Mo(CH2CHCH2)(a) → Mo(a) + CH2CHCH2(a) on the (110) face of molybdenum | rev-vdW-DF2 | Mo–C distance in the transition state, breaking bond 3.01 Å | modulus of the imaginary harmonic frequency of the transition structure on a rigid slab 68 cm^-1 | net charge on the adsorbate at the saddle point (Bader partitioning) -1.01 e | zero-point energy correction to the forward activation energy -0.01 eV